First-principles data

Ge(100)-2×1 covered by OH and H (one each per dimer), same-side OH arrangement along the dimer row, reaction O-H* + HfCl4 → O-HfCl3* + HCl (first ligand exchange), 1.28 nm² cell by r2SCAN+rVV10 => zero-point correction to the activation barrier (from the adsorbed state) -0.12 eV, zero-point correction to the transition-state energy (relative to the separated reactants) -0.07 eV, zero-point correction to the adsorption energy before reaction 0.05 eV, zero-point correction to the reaction energy (from the separated reactants to the separated products) -0.08 eV
clean Mo(110), reaction AcOH → C2H3O2* + H* (by C-H scission; AcOH = acetic acid), 1.12 nm² cell by rev-vdW-DF2//r2SCAN+rVV10 (remark: r2SCAN+rVV10 missed its lab check on barriers; the adsorbed molecule has a nearly broken bond) => activation barrier (from the adsorbed state) 0.68 eV
In-Ga-Zn oxide (amorphous, 1:1:4 metal atomic ratio), O atom (bonded to 4 Zn; 2.74 Å from the defect) at an O vacancy holding one H (charge -1; as H on metal; the missing O was bonded to 4 Zn; nearest metals Zn at 1.1 Å, Zn at 1.6 Å, Zn at 2.2 Å, Zn at 3.2 Å and Zn at 3.3 Å) by r²SCAN (remark: such values missed their lab check; a learned potential made the glass; metals trap two of the electrons, and in HSE06 such forms are almost never as stable as charge +1; includes a lasting rearrangement of the glass) => quadrupole coupling C_Q of ¹⁷O 3.31 MHz, field-gradient asymmetry η 0.53
CHC_ads → C2_ads + H_ads on silicon-terminated NbSi₂(101̄2) by r2SCAN+rVV10//rev-vdW-DF2 (remark: not checked against measurements) => reaction energy (each species adsorbed separately) 0.72 eV
V_O in amorphous In-Ga-Zn-O (In:Ga:Zn = 5:1:6 at. ratio), 162-atom sample no. 7 by HSE06 + transition-state theory with r2SCAN prefactors (remark: a learned potential made the glass; not checked against measurements; the highest saddle's energy is only estimated; corrected for the glass's own relaxation) => log10 of the defect's diffusivity in cm²/s (charge +2, at 100 °C) -18.9, log10 of the defect's diffusivity in cm²/s (charge +2, at 200 °C) -15.2, log10 of the defect's diffusivity in cm²/s (charge +2, at 300 °C) -12.7, log10 of the defect's diffusivity in cm²/s (charge +2, at 400 °C) -11.1
mixed H/F-terminated Si(100)-(2×1), made from the one-H-per-dimer-atom surface by replacing 1.7 H per nm² with F, removal of one surface atom as SiF(g), 1.18 nm² cell by r2SCAN+rVV10 (remark: not checked against measurements; an upper bound) => removal energy (at the easiest site found, with any ligands taken from the surface) 6.25 eV
gas-phase reaction Cu(OiPr) → Cu + OiPr by a collision-limit estimate on ωB97M-V//PBE0-D3(BJ) (remark: not checked against measurements) => log10 of an upper bound on the high-pressure rate constant in s⁻¹ (200 °C) -12.0, log10 of an upper bound on the high-pressure rate constant in s⁻¹ (300 °C) -7.0, log10 of an upper bound on the high-pressure rate constant in s⁻¹ (400 °C) -3.5
amorphous In-Ga-Zn oxide (In:Ga:Zn = 3:1:2), In atom (bonded to 6 O; 3.75 Å from the defect) at interstitial H (charge -1; as H on metal; nearest metals Zn at 1.8 Å, In at 1.8 Å, Ga at 2.3 Å, Zn at 2.6 Å and In at 3.5 Å) by r²SCAN (remark: not checked against measurements; a learned potential made the glass; usually not the lowest form at this charge; without the cell's charged background, about 0.2 eV higher per unit of positive charge; with the core hole its sign may differ) => initial-state In 1s binding-energy shift (relative to its element's mean in the defect-free film) 0.07 eV, initial-state In 1s binding-energy shift (relative to the same atom without the defect) 0.04 eV
an O vacancy near the interface of Hf0.5Zr0.5O2/SiO2 on Si(001), 2.6 Å into the amorphous SiO2 from interface 3, the second interface of SiO2 with Hf0.5Zr0.5O2, at a site bonded to 1 Hf + 1 Si by HISS (remark: one site in one model; shallow levels aren't counted) => stable charge with the Fermi level at the VBM of Si 2 e, stable charge with the Fermi level at the CBM of Si 0.00 e
clean Ru(0001), C atom (bonded to 2 H, O and C; one of 4 alike) of intact adsorbed Si(OEt)4, coverage 0.99 per nm² by r2SCAN ΔSCF on r2SCAN+rVV10 geometries (remark: not checked against measurements) => initial-state part of the C 1s shift (relative to C bonded to 2 H, O and C in gaseous Si(OEt)4, after adding the adsorbate-free surface's work function) 2.27 eV
pair of neutral Rh and Ta atoms in vacuum, lowest electronic state found, relative to the separate atoms by scalar-relativistic LDA (remark: not checked against measurements) => interaction energy (0.35 Å apart) 10855.6 eV, interaction energy (0.4 Å apart) 7416.0 eV, interaction energy (0.45 Å apart) 5148.2 eV, interaction energy (0.5 Å apart) 3615.4 eV, interaction energy (0.6 Å apart) 1920.2 eV, interaction energy (0.7 Å apart) 1088.2 eV
gas-phase dissociation TaCl3(OEt) → TaCl3 + OEt by ωB97M-V//ωB97X-D3(BJ) (remark: not checked against measurements; a ground state's spin is unsure; spin-contaminated; a structure keeps a stray imaginary mode) => bond dissociation energy at 0 K 4.42 eV